Compound; Space group; System; Method; Result
GaNi6Co; P4/mmm, #123; -; LDA; "density of states within about 0.2 eV of the Fermi level 1.242 states/eV per atom; spin polarisation near the Fermi level -60.98 %; largest spin moment on one atom 1.732 μB"
ZrTiSe4; P2/m; -3% biaxial strain in the (001) plane, other dimensions held; HSE06+D3(BJ); computed band gap 0.00 eV